Benchmark for orthorhombic CeFeO3

### Density
| source | value | notes |
|---|---|---|
| PBE | 6.76 g/cm³ | calculated |
| r2SCANh | 6.79 g/cm³ | calculated |
| r2SCAN | 6.8 g/cm³ | calculated |
| HSE06 | 6.76 g/cm³ | calculated |
| r2SCAN+U | 6.77 g/cm³ | calculated |
| measured | 6.827 g/cm³ | perovskite, from unit-cell volume |